First-principles data

MgIr₂O₄ [Fd-3m, #227]
functional: r2SCAN, Reuss's bound at 300 K
bulk modulus in the Reuss approximation at room temperature from the r2SCAN meta-GGA: 178.2 GPa

CuGe₂O₅ [Pnma, #62], temperature: 300
functional: r²SCAN
fractional four-phonon contribution to the inverse lifetime of heat-carrying phonons at room temperature from Boltzmann transport theory at the r2SCAN level: 22.4 %
mean free path above which phonons carry half of the heat at room temperature (Boltzmann transport, r²SCAN): 16.5 nm